With harmonic transition-state theory on rev-vdW-DF2, we obtain for the reaction AlCl* + H* → Al* + HCl* on Al-terminated Al3Ti(110) (remark: this method missed its lab check on barriers) a log10 of the forward reaction rate per site in s⁻¹ at unit coverages and 200 °C of -6.5, a log10 of the forward reaction rate per site in s⁻¹ at unit coverages and 300 °C of -3.0, a log10 of the forward reaction rate per site in s⁻¹ at unit coverages and 400 °C of -0.5 and a base-10 logarithm of the per-site reverse rate constant in s⁻¹ at 300 °C and unit coverages of 9.7.
Calculations on an isolated neutral C–Ga atom pair (lowest unrestricted SCF solution located) with scalar-relativistic r²SCAN yield a twice the total spin projection (2S_z) at 0.125 Å of 1, a twice the total spin projection (2S_z) at 0.15 Å of 1, a twice the total spin projection (2S_z) at 0.2 Å of 1, a twice the total spin projection (2S_z) at 0.25 Å of 1, a twice the total spin projection (2S_z) at 0.3 Å of 1 and a twice the total spin projection (2S_z) at 0.35 Å of 1.
With r²SCAN on r²SCAN+rVV10 geometries, we obtain for an isolated slab with 6 metal-atom layers built from bulk non-polar Pbcn Hf<sub>0.5</sub>Zr<sub>0.5</sub>O<sub>2</sub> in the (100) orientation (4.9 x 5.7 x 5.2 Å reference cell for hkl, interleaved Hf and Zr planes, top and bottom surfaces each with 1 H<sub>2</sub>O adsorbed per 30 Å² cell) (remark: not checked against measurements; sensitive to the arrangement of H) an absolute value of the vacuum-level discontinuity across the film of 0.02 eV.
Calculations on P at the O position (P<sub>O</sub>) in monoclinic indium gallium zinc oxide [P2/m, monoclinic] (ordered-cation cell, O site, neighbours 2 Ga + 2 Zn, d<sub>avg</sub> = 2.03 Å, M = 1 μB (q = 0), M = 0 μB (q = -1), metastable at q = -1) with hybrid DFT (HSE06) (remark: one charge is never the lowest (negative U); such barriers missed their lab check, and real ones can be far lower) yield a classical barrier to electron trapping by the defect in charge state 0, from configuration-coordinate curves of 0.06 eV, a Marcus barrier for electron capture in charge state 0 of 0.06 eV, a classical hole-capture energy barrier from the crossing of the configuration-coordinate curves, initial charge -1 of 0.94 eV and a Marcus barrier for hole capture in charge state -1 of 0.63 eV.
Calculations on gaseous Ni(OH)(Me-amd) (name: (N,N'-dimethylacetamidinato)(hydroxo)nickel) with ωB97X-D3(BJ) yield an internuclear separation R(Ni–O) of 1.770 angstrom, a center-to-ligand d<sub>min</sub>(Ni–N) of 1.913 angstrom, a maximum Ni–N distance (central atom to ligand) of 2.074 angstrom, a nitrogen–nickel–nitrogen angle of 67 °, a smallest angle between Ni–N and Ni–O bonds at the same Ni atom of 122 ° and a largest nitrogen–nickel–oxygen bond angle of 171 °.
Calculations on interstitial O in the stack Mo(110)/amorphous Al<sub>2</sub>O<sub>3</sub>/Mo(110), with 6.2 additional O/nm² (distance to the outermost electrode plane 1.1 Å, interface 2, sheet density 8.9×10¹³ cm⁻²) with hybrid DFT (HSE06) (remark: one site in one model; not checked against measurements) yield an E<sub>f</sub> at the electrode's E<sub>F</sub> (O<sub>2</sub> molecule reference) of -3.90 eV.
With B2GP-PLYP-D3(BJ)//ωB97X-D3(BJ), we obtain for the gas-phase dissociative ionization e⁻ + SnCl(NH2) → Sn(NH2)⁺ + Cl + 2 e⁻ (remark: not checked against measurements) a reaction threshold energy from thermochemistry at 0 K of 10.64 eV.
With DFT (r2SCAN), we obtain for Sc_Cu at the unstable stacking fault along the 1/6[11-2] slip path on (111) in cubic copper [Fm-3m, cubic] (remark: not checked against measurements) an E<sub>seg</sub> at the site nearest the fault plane, negative for binding of -0.120 eV and a Δγ per 1% of sites (dilute random solution estimate) of -6.6 mJ/m².
With HSE06-D3(BJ)//r²SCAN+rVV10, we obtain for the reaction GeH4(g) → GeH3* + H* (dissociative adsorption) at neighbouring atoms of two dimers in one row (bare Ge and bare Ge) on clean Ge(001)-2×1 (2.56 nm² cell) (remark: not checked against measurements) an adsorption energy prior to reaction, negative for binding of -0.50 eV and an E<sub>rxn</sub> (product vs. separated reactants) of -1.49 eV.
Calculations on an adlayer of N(CH3)2 on Si-terminated TiSi(210) (axes b < c < a) (0.97 nm² cell) with rev-vdW-DF2 (remark: not checked against measurements) yield a ΔE<sub>f</sub> per adsorbate at θ = 1.0 nm⁻² (ref. CH<sub>4</sub>(g), NH<sub>3</sub>(g), H<sub>2</sub>(g)) of 1.04 eV, a ΔE<sub>f</sub> per adsorbate at θ = 2.1 nm⁻² (ref. CH<sub>4</sub>(g), NH<sub>3</sub>(g), H<sub>2</sub>(g)) of 1.07 eV, a ΔE<sub>f</sub> per adsorbate at θ = 3.1 nm⁻² (ref. CH<sub>4</sub>(g), NH<sub>3</sub>(g), H<sub>2</sub>(g)) of 1.09 eV, a ΔE<sub>f</sub> per adsorbate at θ = 4.1 nm⁻² (ref. CH<sub>4</sub>(g), NH<sub>3</sub>(g), H<sub>2</sub>(g)) of 1.14 eV, a ΔE<sub>f</sub> per adsorbate at θ = 5.1 nm⁻² (ref. CH<sub>4</sub>(g), NH<sub>3</sub>(g), H<sub>2</sub>(g)) of 1.31 eV and a ΔE<sub>f</sub> per adsorbate at θ = 6.2 nm⁻² (ref. CH<sub>4</sub>(g), NH<sub>3</sub>(g), H<sub>2</sub>(g)) of 1.71 eV.
With r²SCAN+rVV10, we obtain for monoclinic (P21/c) Hf0.5Zr0.5O2 with Y on 12.5% of the cation sites, Ce on 6.25% of the cation sites and compensating vacancies on 3.12% of the O sites (stress-free, one quasi-random Hf13Zr13Y4Ce2O62 cell) (remark: not checked against measurements; the monoclinic phase is strongly distorted) a mean high-frequency relative permittivity of 4.69.
With r²SCAN+rVV10, we obtain for one Sn atom on free-standing pristine monolayer 1H-WS2 (where it lands) an electrons lost by Sn according to Bader charge analysis of 0.27 e, a Hirshfeld magnetic moment of Sn of 1.40 μ_B, a total spin moment M<sub>tot</sub> of 2 μ_B and a nearest-neighbour Sn–S distance of 2.57 angstrom.
Calculations on the reaction O-H* + HfCp2Me2 → O-Hf(C5H5)Me2* + CpH (HfCp2Me2 = bis(cyclopentadienyl)dimethylhafnium) at a full inhibitor layer of bis(dimethylamino)dimethylsilane (bound by SiMe2(NMe2)2 + H* → SiC4H12N* + C2H7N; 1.7 per nm²) on OH-terminated amorphous HfO<sub>2</sub> (6.7 OH nm⁻²) (lateral cell area 1.19 nm², under 10 Pa of gas) with transition-state theory on optB88-vdW//r²SCAN+rVV10 (remark: not checked against measurements; an upper limit; from a constrained structure, not a true saddle; includes a rearrangement of the surface; one patch of a glass that a learned potential made; the final products' energy is unknown; the true top may be higher; with estimated vibrations) yield a log10 of the site-normalized net reaction rate in s⁻¹ at 150 °C, with competing channels neglected of -24.2, a log10 of the site-normalized net reaction rate in s⁻¹ at 250 °C, with competing channels neglected of -20.1 and a log10 of the site-normalized net reaction rate in s⁻¹ at 350 °C, with competing channels neglected of -17.3.
Calculations on the etch step CH2F2(g) → CH2F (on 1 O and 1 Ti) + F (on 1 Ti) (CH2F2 breaking its C-F bond) on bare rutile-phase TiO<sub>2</sub>(110) slab (1.15 nm^2 surface supercell) with RPBE//r²SCAN+rVV10 (remark: not checked against measurements; sensitive to the slab's thickness) yield an activation energy from the adsorbed state of 1.50 eV, a transition-state energy vs. reactants at infinite separation of 1.64 eV, an activation barrier in the reverse direction of 2.51 eV and an effective barrier, defined as the largest rise from any state to a later state of 1.64 eV.
With hybrid DFT (HSE06), we obtain for a pair made of F at the O position and an O vacancy (F<sub>O</sub>–V<sub>O</sub>) in rutile germanium(IV) oxide (energetically preferred configuration in each charge state) (remark: the pair may not be bound; not checked against measurements) a minimum eigenvalue of the elastic dipole tensor P(q = +3), electron chemical potential at the VBM (positive for a defect that expands the host) of -7.5 eV, a middle principal elastic dipole moment at charge +3, Fermi level at VBM (sign convention: positive expands the crystal) of 11.1 eV and a largest principal value of the elastic dipole tensor in charge state +3 with the Fermi level at the VBM (positive for lattice expansion) of 27.1 eV.
With rev-vdW-DF2//r²SCAN+rVV10, we obtain for the reaction O-Hf(C5H5)(NMe2)2* + H2O → O-Hf(C5H5)(NMe2)(OH)* + HNMe2 (co-reactant's ligand exchange; following O-H* + HfCp(NMe2)3 → O-Hf(C5H5)(NMe2)2* + HNMe2; the grafted Hf is bonded to one O and one OH of the surface) on hydroxylated (0001) surface of hexagonal La<sub>2</sub>O<sub>3</sub> with 10.0 OH groups per nm² (periodic surface cell, 1.20 nm²) (remark: not checked against measurements; other bonds change too) a reaction energy from separated reactants to separated products of -1.23 eV.
With ωB97X-D3(BJ), we obtain for gaseous AlMe2(CH2tBu)⁻ (doublet, anion of: dimethyl(neopentyl)aluminium) (remark: the ion is at best metastable) a center-to-ligand d<sub>min</sub>(Al–C) of 2.018 angstrom, a maximum Al–C distance (central atom to ligand) of 2.031 angstrom, a minimum bond angle θ(C–Al–C) of 106 ° and a largest angle subtended at Al by two C atoms of 111 °.
With PBE0-D3(BJ), we obtain for the gas-phase reaction TaF4(NHtBu) → TaF4 + NHtBu (remark: not checked against measurements) a reaction enthalpy for bond cleavage at 298 K of 373.7 kJ/mol and a reaction entropy at a temperature of 298 K and a pressure of 1 bar of 194 J/(mol K).
Calculations on a Ga atom (neighbours O at 1.79, 1.84, 1.88 and 1.90 Å; nearest metal Zn at 2.75 Å; 6.15 Å from the defect) at an O vacancy holding one H (charge 0; as H on metal; the missing O was bonded to 1 Ga and 3 Zn; nearest metals Ga at 1.8 Å, Zn at 1.9 Å, Zn at 2.2 Å, Zn at 2.7 Å and Zn at 3.3 Å) in amorphous In-Ga-Zn oxide (In:Ga:Zn = 1:3:6) with DFT (r2SCAN) (remark: not checked against measurements; a learned potential made the glass; this method's Ga and In couplings were 30 to 70% too small in two measured radicals; the isotropic part lacks core polarization; this form is never the stable one in HSE06) yield an isotropic ⁶⁹Ga hyperfine interaction A<sub>iso</sub> of 55.3 MHz, a ⁶⁹Ga hyperfine tensor principal component with the smallest absolute value of 52.3 MHz, an intermediate-magnitude ⁶⁹Ga A-tensor principal component of 52.9 MHz and a principal ⁶⁹Ga hyperfine coupling constant of largest magnitude of 60.7 MHz.
With transition-state theory on HSE06-D3(BJ)//r²SCAN+rVV10, we obtain for the etch step (*O)SiF3 + H2S(g) → *OH + SiF3(SH)(g) (H2S breaking the last Si-O back bond; once the site has reacted with 2 HF) on amorphous SiO<sub>2</sub> surface with a coverage of 4.1 OH/nm² (Si center with bond distances of 1.56, 1.57 and 1.57 Å to F and 1.60 Å to O before reaction, 1.60 Å bond cleaved, 1.45 nm² simulation cell) (remark: r2SCAN+rVV10 missed its lab check on barriers; one patch of a glass that a learned potential made; one site of one small amorphous model; the surface is metastable, as it has a lower form) a log10 of the forward rate per vacant site (s⁻¹) from the gas at a reactant partial pressure of 1 Torr and 25 °C of -17.2, a log10 of the forward rate per vacant site (s⁻¹) from the gas at a reactant partial pressure of 1 Torr and 250 °C of -9.0, a log10 of the forward rate per vacant site (s⁻¹) from the gas at a reactant partial pressure of 1 Torr and 600 °C of -4.5, a log₁₀ of the surface reaction rate constant k (s⁻¹) from the adsorbed state at 25 °C of -14.2, a log₁₀ of the surface reaction rate constant k (s⁻¹) from the adsorbed state at 250 °C of -3.3 and a log₁₀ of the surface reaction rate constant k (s⁻¹) from the adsorbed state at 600 °C of 2.5.
With ωB97X-D3(BJ), we obtain for gaseous RuCl(NH2)⁻ (quartet, anion of: amidochlororuthenium) an E<sub>ZPE</sub> of 0.652 eV, a smallest harmonic wavenumber of 84 cm-1 and a highest harmonic vibrational frequency of 3630 cm-1.
Calculations on the gas-phase dissociation CoMe2 → CoMe + CH3 with r²SCAN-D4//ωB97X-D3(BJ) (remark: not checked against measurements) yield a ΔE<sub>diss</sub>(0 K) of 1.89 eV.
With hybrid DFT (HSE06), we obtain for cubic YPt<sub>2</sub> [Fd-3m, cubic] (after r2SCAN structural relaxation) an average Fermi velocity of 5.67 ×10⁵ m/s.
Calculations on the reaction Ru(tmm)(CO)3* → Ru(CH2C(CH)CH2)(CO)3* + H* on Ru(0001) precovered with 7.5 H per nm² (1.59 nm² cell, tmm: trimethylenemethane) with RPBE//rev-vdW-DF2 (remark: an adsorbed state may be short-lived) yield an E<sub>a</sub> from the adsorbed reactant of 0.33 eV.